Calculated properties

| Compound | Symmetry | Functional | Result | experiment |
|---|---|---|---|---|
| BaThPd2P2 (barium thorium palladium phosphide) | P63/mmc | r2SCAN meta-GGA | formation energy -1.30 eV per atom | - |
| KAgTeS3 | P21/c | HSE06 hybrid DFT | computed least direct gap 2.73 eV; computed band gap with spin-orbit coupling 2.65 eV | KAgTeS3 (β): band gap 2.4 eV |